When a Zn atom (bonded to 4 O at 1.89 to 2.00 Å) in amorphous InZnO_x (In/Zn = 1/3) (defect-free, quenched sample 5) is calculated with DFT-r2SCAN (remark: such values missed their lab check; a learned potential made the glass), the zinc-67 quadrupolar coupling C_Q is -21.8 MHz and the electric field gradient asymmetry parameter is 0.40. When the reaction O-Si(OMe)3* + H2O → O-Si(OH)(OMe)2* + MeOH (co-reactant's ligand exchange; following O-H* + Si(OMe)4 → O-Si(OMe)3* + MeOH; the grafted Si is bonded to one O of the surface) on α-cristobalite SiO2(101) with 4.9 single silanols per nm² (1.63 nm² cell) is calculated with HSE06-D3(BJ)//r²SCAN+rVV10 with a ωB97M-V cluster correction (remark: not checked against measurements), the energy of adsorption of the unreacted species (exothermic taken as negative) is -0.75 eV, the final-state energy with the by-product desorbed, referenced to the isolated reactants is 0.19 eV, the E(adsorbed products before desorption) − E(separated reactants) is -0.43 eV and the desorption energy of the gas-phase product is 0.62 eV. We ran LAK ΔSCF on r²SCAN geometries on a metal with a share of the trapped electrons at an O vacancy holding one H (charge -1; with two electrons trapped on metals) in reduced-density amorphous InGaZnO4 (ρ = 5.24 g cm⁻³) (remark: not checked against measurements; a learned potential made the glass; some sites may ionize in a larger cell; most sites are probably less stable than at charge +1) and found that its site-to-site variation (1σ) in the Ga 2p core-level shift across the 11 sites where the atom in question is Ga is 0.25 eV and its site-to-site variation (1σ) in the Zn 2p core-level shift across the 11 sites where the atom in question is Zn is 0.35 eV. When rhombohedral Ga2O3 in R-3c, #167 (corundum-type structure, in tension along [0001], other stresses relaxed) is calculated with DFT-r2SCAN, the small-strain Young's modulus is 318 GPa. When one impact of a neutral 25 eV Ar atom on bare Ru(0001) surface (incident along the normal, on a line that passes 1.49 Å from Ru at the top and 1.54 Å from Ru at the top, slab at 0 K) is calculated with r²SCAN molecular dynamics (remark: not checked against measurements; one trajectory, not a mean), the number of substrate bonds left broken is 0.00. When the O–W complex (O(i)–W(Hf)) in monoclinic HfO2 (charge -1, spin 1/2, about C1 symmetry, nucleus: Hf with 8 O at 2.06 to 2.44 Å, 3.4 Å from the atom with the most spin) is calculated with PBEsol on HSE06 geometries, the net unpaired spin inside the atomic Voronoi polyhedron is 0.006 electrons. We ran DFT-r2SCAN on P segregated to the coincidence interface between Cu(111) and C-terminated 3C-SiC(-1-1-1) (substituting on the most open Cu site, one solute atom per 0.72 nm², matched at 13:9 surface cells, rotated by 13.9°, SiC strained by -1.4% and -1.4%) (remark: not checked against measurements; an idealized interface, with no sites tried inside the SiC) and found that its impurity segregation energy with respect to the substitutional position in bulk Cu (negative = attractive) is 0.00 eV. When the product complex of the gas-phase ligand exchange NbHF4 + AlH3 → NbH2F3 + AlH2F (singlet) is calculated with ωB97M-V//ωB97X-D3(BJ) (remark: not checked against measurements), the relative enthalpy at 298 K (vs. separated reactants) is -168.2 kJ/mol. When an N vacancy (charge +1; 4.6 Å into the amorphous Si2N2O from the interface; nearest its centre are N at 1.5 Å, Si at 1.7 Å and Si at 1.9 Å) in a stack of Si2N2O on (001) silicon is calculated with PBEsol on HSE06 geometries (remark: atoms' shifts narrowly missed their lab check; one small model of the interface), the N 1s ΔBE due to the defect (initial state, single atom, r = 1.5 Å from the defect centre) is 1.19 eV, the Si 2p ΔBE due to the defect (initial state, single atom, r = 1.7 Å from the defect centre) is 0.33 eV, the defect-induced chemical shift of the silicon 2p binding energy (initial state, one atom, lower-valued of 2 environments at 1.9 Å from the defect centre) is 0.04 eV, the defect-induced Si 2p core-level binding energy shift (initial-state approximation, single atom at 1.9 Å from the defect centre, higher-valued of 2 groups there) is 0.46 eV, the defect-induced chemical shift of the nitrogen 1s binding energy (initial state, one atom, lower-valued of 2 environments at 2.7 Å from the defect centre) is 0.25 eV and the defect-induced N 1s core-level binding energy shift (initial-state approximation, single atom at 2.7 Å from the defect centre, higher-valued of 2 groups there) is 0.74 eV. We ran DFT-r2SCAN on oxygen vacancy in amorphous In–Ga–Sn–O (In:Ga:Sn = 1:1:1) (Fermi level at the conduction band minimum, against ½O2) (remark: a learned potential made the glass; not checked against measurements; some of its traps are shallow in r2SCAN, and may ionise in a larger cell) and found that its root-mean-square deviation of the formation energy from its site average, charge 0 is 0.54 eV. We ran DFT (LDA) on Mg-Hf codoped zincblende Al0.75Sc0.25N with 2.08% and 2.08% of the cations replaced, respectively (stress-free, one quasi-random Al34Sc12HfMgN48 cell) (remark: not checked against measurements) and found that its a lattice parameter is 4.475 Å. When the reaction Ni* + 2 F* + HBr(g) → Ni vacancy + NiFBr(g) + HF(g) at a top Ni atom (originally bonded to 5 F) on NiF2(110) (1.20 nm² cell) is calculated with r²SCAN+rVV10 (remark: this method missed its lab check on which materials etch), the overall ΔE per removed atom is 4.93 eV. We ran r²SCAN on r²SCAN+rVV10 geometries on reacted SiBr4 (split into Br2Si (on Si and Ti) and 2 × Br (on Ti)) on bare (001) surface of C54-TiSi2 (coverage 0.64 per nm²) (remark: the thin slab distorts; the surface is metastable, as it has a lower form; other products may be lower) and found that its work function after adsorption is 4.53 eV. We ran CCSD(T)//ωB97X-D3(BJ) on gaseous GaMe2Ph (name: dimethyl(phenyl)gallium) (remark: not checked against measurements) and found that its vertical IE is 9.15 eV, its AIE is 8.61 eV, its adiabatic electron affinity Eea is 0.14 eV and its VDE of the anion is 0.87 eV. When t-phase (P42/nmc) ZrO2 containing 6.25 at.% Al on a cation basis and compensating V_O on 1.56% of the O sites, with Al successively filling adjacent cation planes parallel to (001) of the polar phase (stress-free, Zr30Al2O63 cell) is calculated with DFT-PBEsol (remark: not checked against measurements), the shortest cell edge in the pseudocubic setting is 5.052 Å, the median of the three pseudocubic lattice parameters is 5.058 Å and the largest of the three pseudocubic cell lengths is 5.163 Å. We ran LC-ωPBE-D3(BJ)/SMD//B3LYP-D4 on the Ti-N bond-breaking reaction in wet etching of an oxidized titanium nitride surface (modeled as the cluster Ti(OH)3-NH2) by aqueous HF2⁻ (3 further explicit waters, etchant at 1 mol/L, a path on which the metal first binds the new group) (remark: this method missed its lab check; includes the metal's uptake of water; the metal may hold too few waters) and found that its Gibbs free energy of association of the separated reactants into the reactant complex at 25 °C is -5.8 kJ/mol, its Gibbs free energy at 25 °C of intermediate Int1 (after the metal binds a new ligand other than water, before bond cleavage) referenced to the infinitely separated reactants is -34.3 kJ/mol and its Gibbs free energy change ΔG on going from the separated reactants to the second TS (Ti–F bond formation) at 25 °C is -20.4 kJ/mol. We ran rev-vdW-DF2 on the reaction 3/2 [RhCl(CO)2]2(g) + 11/2 SiH4(g) → Rh3Si4(s) + 3/2 SiCl2(g) + 6 CO(g) + 11 H2(g) (remark: this method missed its lab check, putting depositions too far uphill) and found that its reaction energy (electronic) is -0.96 eV. When Zn at the coincidence interface of Rh(111) with N-terminated TiN(111) (one solute atom per 1.00 nm², matched at 16:13 surface cells, rotated by 13.9°, TiN strained by -0.4% and -0.4%) is calculated with DFT-PBEsol (remark: the same calculation in r2SCAN missed its lab check; an idealized interface, with no sites tried inside the TiN), the effect of solute on work of separation, per solute atom, Rice-Wang (positive = cohesion-enhancing, negative = embrittling), TiN-side fracture surface carrying the solute is -0.01 eV. When a Zn atom (bonded to 4 O; to 5 O without the defect; 2.96 Å from the defect) at interstitial H (charge -1; as H on metal; nearest metals In at 2.0 Å, In at 2.1 Å, In at 2.8 Å, In at 3.0 Å and Zn at 3.0 Å) in amorphous In-Zn oxide (In:Zn = 2:1) is calculated with DFT-r2SCAN (remark: such values missed their lab check; a learned potential made the glass; usually not the lowest form at this charge; includes a lasting rearrangement of the glass), the zinc-67 quadrupolar coupling C_Q is -36.6 MHz and the electric field gradient asymmetry parameter is 0.85. When the short-circuited W(110)/Pca2_1-Hf0.5Zr0.5O2(001)/W(110) heterostructure (8 cation planes thick, ordered alloy, bcc W strained to fit the film, abrupt single-domain model, polarization counted from cubic fluorite, with Nb in place of the metal of the electrode's first plane at its top interface, polarized away from the top interface) is calculated with PBEsol on r²SCAN+rVV10 geometries (remark: not checked against measurements), the electric field in the film perpendicular to the interfaces (positive in the polarisation direction) is 4.6 MV/cm. When the Na–C complex (Na(i)–C(Si)) in Si (net spin 0 μB at charge +1 and 1 μB at charge 0) is calculated with DD-r²SCAN (remark: a lower electronic state was found; one charge is never the lowest (negative U); the pair isn't bound at some charges; one vibration describes it poorly; such barriers missed their lab check, and real ones can be far lower), the classical hole capture barrier at charge 0 from the configuration coordinate diagram is 0.01 eV. When Al on Zr's site next to La on Zr's site in monoclinic ZrO2 in P21/c (charge -1, spin 1/2, about C1 symmetry, nucleus: La with 7 O at 2.24 to 2.52 Å, part of the defect, 2.5 Å from the atom with the most spin) is calculated with DFT-HSE06 (remark: this charge is never the stable one; the isotropic part lacks core polarization), the eigenvalue of the ¹³⁹La hyperfine interaction tensor with the smallest absolute value is 58.6 MHz, the lanthanum-139 principal hyperfine constant A2 (second largest in magnitude) is 59.1 MHz and the largest-magnitude principal value of the HFC tensor A(¹³⁹La) is 117 MHz. We ran r²SCAN+rVV10 on a C atom (bonded to 3 H and Si; one of 6 alike) of intact adsorbed SiMe3(NHSiMe3) on bare AlN(10-10) surface (coverage 0.59 per nm²) (remark: at best metastable, as a reacted form is lower) and found that its r(C-H) is 1.09 Å, its r(C-Si) is 1.87 Å and its vertical distance above the highest heavy atom of the adsorbate-free surface is 4.5 Å. When H interstitial near SiO2 on both polar faces of Al0.25Ga0.75N (4.8 Å into the Al0.25Ga0.75N from interface 2, the N face, (000-1), of Al0.25Ga0.75N against SiO2, bonded to 1 N at charge +1, bonded to 3 Al at charge -1) is calculated with DFT-HSE06 (remark: one site in one model; a metastable level; this method missed its lab check; includes rebonding), the optical (vertical) defect level for charge 0 → -1, referenced to the valence band edge of Al0.25Ga0.75N is 3.02 eV, the E_relax after vertical transition (0 → -1) is 1.32 eV, the optical (vertical) defect level for charge -1 → 0, referenced to the valence band edge of Al0.25Ga0.75N is 0.64 eV, the E_relax after vertical transition (-1 → 0) is 1.05 eV and the total mass-weighted displacement, 0/-1 is 2.7 amu^½ Å.